DFT results

When As1 Te3 Zr3 (space group P21/m) is calculated with HSE06, the theoretical E_g^SOC is 0.00 eV. We ran HSE06 on B1 Bi1 Pt3 (space group C2/m) and found that its theoretical E_g^SOC is 0.00 eV. When As4 Mg3 Rb2 Sn1 (space group Cm) is calculated with r2SCAN+rVV10, the theoretical E_g^SOC is 0.00 eV. When Ag5 Am1 Ba2 S6 (space group C2/m) is calculated with r²SCAN, the theoretical E_g^SOC is 0.00 eV. When Co1 Ir1 Sc1 Si2 (space group I-4m2) is calculated with r²SCAN, the theoretical E_g^SOC is 0.00 eV. When PdPtAl3 (space group P3m1) is calculated with r²SCAN, the theoretical E_g^SOC is 0.00 eV. When V5W5Cr2 (space group C2/m) is calculated with r²SCAN, the theoretical E_g^SOC is 0.00 eV. When Pt3 Se4 (space group Fd-3m) is calculated with HSE06, the theoretical E_g^SOC is 0.00 eV.